Computed values

Q: What does DFT-PBEsol give for Na2 S4 Sn1 Zr1 (#10) (lattice fixed to that of Na2SnZrSe4) (remark: doubtful: the gap is so narrow that the bands may be crossed or inverted)?
A: The computed VBM–CBM gap is 0.13 eV.

Q: What does r²SCAN+rVV10 give for Cd3 Hg3 S2 Se4 (#156)?
A: The computed VBM–CBM gap is 0.00 eV.

Task: estimate the hybrid DFT (HSE06) result for N2 V1 Y1 (#194) (lattice fixed to that of YNbN2).
Answer: computed VBM–CBM gap 0.30 eV

Task: estimate the HISS result for P1 Ti1 V1 (#189).
Answer: computed VBM–CBM gap 0.00 eV

Q: What does DFT-PBEsol give for Al2 Cu1 Ru1 (#8)?
A: The computed VBM–CBM gap is 0.00 eV.

Q: What does hybrid DFT (HSE06) give for RbY2TlS4 (P-6m2)?
A: The computed VBM–CBM gap is 2.88 eV.

Q: What does DD-PBE0 give for BaScAgTe3 (Cmcm)?
A: The computed VBM–CBM gap is 0.94 eV.

Task: estimate the hybrid DFT (HSE06) result for Cd1 S1 Se2 Zn2 (#8).
Answer: computed VBM–CBM gap 2.13 eV